DFT results

Compound  Symmetry  Case  Method  Result
carbon dioxide phase III  -  pressure: 4 GPa  HSE06+D3  minimum optical phonon frequency ω_min at the Γ point (imaginary modes negative) 88.90 cm^-1
Hf2GeSiO8  I-4, no. 82  -  MACE-MPA-0 (machine-learned potential)  formation energy per atom -3.03 eV/atom
Fr2ZrH6  P-3m1  -  DFT (LDA)  calculated Eg 1.11 eV
thallium vanadium fluoride TlVF6  R-3, no. 148  at the lattice parameters of TlCrF6  TASK  calculated Eg 2.20 eV
TiTa2Nb4  C2/m  on the lattice of TiTa2W4  DFT (r2SCAN)  density of electronic states g(E) within roughly 0.2 eV on either side of the Fermi level 1.385 states/eV per atom
Ga3InP3Sb  P3m1, no. 156  -  DFT (PBEsol)  modulus of rigidity (Hill average) 35.90 GPa; modulus of elasticity (Hill average) 91.34 GPa; elastic constant C11 115.8 GPa; elastic constant C12 48.34 GPa; elastic constant C13 31.80 GPa; elastic constant C33 146.6 GPa
Pd8Al intermetallic  I4/mmm, no. 139  -  optB88-vdW  density of electronic states g(E) within roughly 0.2 eV on either side of the Fermi level 1.074 states/eV per atom
MnCoAl intermetallic  I4mm, no. 107  at the lattice parameters of MnCoGa  hybrid DFT (HSE06)  density of electronic states g(E) within roughly 0.2 eV on either side of the Fermi level 0.226 states/eV per atom; spin polarization near the Fermi level 12.31 %; max. atomic spin moment ms 3.948 Bohr magnetons
GeCO4  I-4  -  hybrid DFT (HSE06)  calculated direct gap Eg,dir 7.517 eV; median of the energy distribution of optical transitions 14.39 eV
Ta3W3Mo2  Cmm2  -  EAM (force field)  modulus of rigidity (Hill average) 107.4 GPa; modulus of elasticity (Hill average) 282.1 GPa; ν_VRH 0.313; longitudinal sound speed in the polycrystalline material 4.939 km/s; transverse elastic wave velocity in the polycrystal 2.576 km/s; elastic Debye temperature θD 337.1 K
sodium lanthanum titanate  P4/mmm, no. 123  -  MACE-MPA-0 (machine-learned potential)  minimum optical phonon frequency ω_min at the Γ point (imaginary modes negative) -40.22 cm^-1
NiAl4 intermetallic  I4/m, no. 87  -  DFT (PBEsol)  atomic volume 14.3 Å^3/atom